Formula  Space group  System  Functional  Result
CrHfCN  P3m1  neutral missing hafnium atom (next to 6 N), 48-atom simulation cell  DFT (PBEsol)  density of electronic states g(E) within roughly 0.4 eV on either side of the Fermi level 0.504 states/eV per atom; spin polarisation near the Fermi level 44.69 %; total magnetization of the cell 17.2 Bohr magnetons; largest on-site spin moment 2.043 Bohr magnetons
NaLi2CrO4  I-42m  (100) slab, 5.0 Å slab  HISS  calculated E_g 3.75 eV